Computed values

formula & space group & functional & remark & lowest plasmon energy (best-conducting or mean polarization) [eV] \\
\hline
TiW5Re4 & R-3m & r²SCAN, for the best-conducting or the mean polarisation & above a zero of ε1 at 0.59 eV that is too damped to count & 16.21 \\
ZrSi2-type HfSi₂ & - & r²SCAN, for the best-conducting or the mean polarisation & above a zero of ε1 at 0.90 eV that is too damped to count & 18.88 \\
PdAu₃S₈ & P2/m & r²SCAN, for the best-conducting or the mean polarisation & above a zero of ε1 at 2.05 eV that is too damped to count & 18.80 \\
Mg₂CoH₆ & P6₃mc & r²SCAN, for the best-conducting or the mean polarisation & above a zero of ε1 at 1.42 eV that is too damped to count & 2.19 \\